stannite Cu2HgSnTe4, Ni_Sn, 1 in 4 by r²SCAN (remark: doubtful: the moment doesn't fit the electron count, so bands are partly filled on this k-mesh) -> net spin magnetisation per cell 1.749 μB, largest on-site spin moment 0.828 μB
PtSe8Sn2Ti in P3m1, neutral V_Sn (site 2 of 2), 36-atom cell by rVV10 (remark: doubtful: the moment doesn't fit the electron count, so bands are partly filled on this k-mesh) -> net spin magnetisation per cell 1.12 μB, largest on-site spin moment 0.158 μB
CsGdTe4 in P4/nbm, neutral Gd vacancy, 24-atom cell by r²SCAN (remark: doubtful) -> net spin magnetisation per cell 20.89 μB, largest on-site spin moment 7.106 μB
Sr2Cu2SSeF2 in P4mm, neutral F vacancy, 32-atom cell by r2SCAN+D3(BJ) -> net spin magnetisation per cell 1 μB, largest on-site spin moment 0.035 μB
P2PdRb2 in Cmcm, neutral P_Pd, 30-atom cell by SCAN+rVV10 -> net spin magnetisation per cell 0.999 μB, largest on-site spin moment 0.173 μB
Ca3N2 in R-3c, Ag_Ca, 1 in 18 by r²SCAN -> net spin magnetisation per cell 1 μB, largest on-site spin moment 0.222 μB
GeO4Ti in Pmmm, N_O (next to 1 Ge and 2 Ti), 1 in 24 by r2SCAN+rVV10 -> net spin magnetisation per cell 1 μB, largest on-site spin moment 0.675 μB
BiHf2NaO6 in R3, P_O (2-fold site), 1 in 18 by HLE16 -> net spin magnetisation per cell 1.004 μB
CuAu-ordered CuInS2 in P-4m2, Te substituting for In, 1 in 8 by r2SCAN+D3(BJ) -> net spin magnetisation per cell 1 μB, largest on-site spin moment 0.227 μB
Np4O3S in Pm-3m, Ta_Np (next to 4 O and 2 S), 6.25% Ta by HSE06 -> net spin magnetisation per cell 60.96 μB, largest on-site spin moment 3.472 μB
Sr3Al2As4 in C2/c, Ni substituting for Al, 1 in 8 by r²SCAN -> net spin magnetisation per cell 1 μB, largest on-site spin moment 0.863 μB
C2SiTi in R3m, vanadium replacing Ti (site 2 of 2), 1 in 8 by optB86b-vdW (remark: doubtful) -> net spin magnetisation per cell 0.283 μB, largest on-site spin moment 0.046 μB
F6FeFr3 in Fm-3m, Zn_Fe, 1 in 4 by PBEsol -> net spin magnetisation per cell 14 μB, largest on-site spin moment 3.757 μB
CoNi2Pd in I-4m2, neutral O_i, 32-atom cell by r²SCAN (remark: doubtful) -> net spin magnetisation per cell 30.5 μB
Pt3S5Se, Sb_Pt (next to 6 S) in a sheet, 1 in 9 by rev-vdW-DF2 -> net spin magnetisation per cell 0.997 μB, largest on-site spin moment 0.102 μB
Cs2NiP2S6 in P21/c, Ba_Cs, 1 in 8 by LDA -> net spin magnetisation per cell 7 μB, largest on-site spin moment 1.147 μB
lacroixite (AlFNaO4P), Ge_P, 1 in 4 by r2SCAN+rVV10 -> net spin magnetisation per cell 1 μB, largest on-site spin moment 0.311 μB
AgCoH6K2 in P-3m1, neutral V_K, 30-atom cell by PBEsol+SOC -> net spin magnetisation per cell 0.997 μB, largest on-site spin moment 0.346 μB, maximum absolute m_orb over all atomic sites 0.051 μB
HfO4Sn in Pmn21, N_O (next to 2 Hf and 1 Sn), 6.25% N by r²SCAN -> net spin magnetisation per cell 0.998 μB, largest on-site spin moment 0.584 μB
CuSiO3 in Pmma, Sn substituting for Si, 1 in 6 by r2SCAN+rVV10 (remark: not the ground state; doubtful: two programs disagree under rVV10) -> net spin magnetisation per cell 6 μB
C4HgMnN4Se4 in P1, S_Se, 1 in 8 by LDA -> net spin magnetisation per cell 10 μB, largest on-site spin moment 4.590 μB
wolframite-type ScTaO4 in P2/c, Pt substituting for Sc, 1 in 4 by LDA (remark: doubtful: the moment doesn't fit the electron count, so bands are partly filled on this k-mesh) -> net spin magnetisation per cell 0.685 μB, largest on-site spin moment 0.367 μB
F2OV in Pnn2, Mn_V, 1 in 8 by r2SCAN+rVV10 -> net spin magnetisation per cell 10 μB, largest on-site spin moment 3.351 μB
Br5K2Ni in I4mm, S_Br (5-fold site), 1 in 20 by PBEsol -> net spin magnetisation per cell 3 μB, largest on-site spin moment 0.625 μB
BaF6KV in P3m1, neutral v_F (site 2 of 2), 27-atom cell by optB88-vdW -> net spin magnetisation per cell 7 μB, largest on-site spin moment 2.280 μB
Cs2MgMnCl6 in I4/mmm, Br substituting for Cl, 1 in 18 by r2SCAN+rVV10 -> net spin magnetisation per cell 15 μB, largest on-site spin moment 4.574 μB
AlCoMn2 in F-43m, Sb_Al, 6.25% Sb by PBEsol (remark: doubtful) -> net spin magnetisation per cell 34 μB, largest on-site spin moment 2.480 μB
NbCl3I in C2/m, Se substituting for Cl (2-fold site), 1 in 18 by rVV10 (remark: doubtful) -> net spin magnetisation per cell 1 μB, largest on-site spin moment 0.399 μB
Ba2O5W in Pnma, Li_W, 1 in 4 by MS1 -> net spin magnetisation per cell 1.002 μB, largest on-site spin moment 0.403 μB
CdGe2MgP4 in I-4, Si_P, 1 in 16 by r²SCAN -> net spin magnetisation per cell 1 μB, largest on-site spin moment 0.271 μB
Rb5SrK2Zn4Ge4 in Cm, far pair by r²SCAN (remark: doubtful) -> net spin magnetisation per cell 0.000 μB
F6LiRu in P312, neutral H_i, 24-atom cell by PBEsol -> net spin magnetisation per cell 8 μB, largest on-site spin moment 1.993 μB